DFT results

We ran SCAN+rVV10 on the (11-20) surface of Al4PAs3 (space group P3m1) (6.0 Å film) and found that its electron affinity χ is 4.4 eV.